Q: What does TASK give for an O vacancy near the interface of amorphous Y2O3 on amorphous SiO2 (2.7 Å into the amorphous Y2O3 from interface 1, at a site bonded to 4 Y) (remark: one site in one model; the same calculation in HSE06 missed its lab check)?
A: The (0/-1) charge transition level above the VBM of amorphous Y2O3 is 3.91 eV.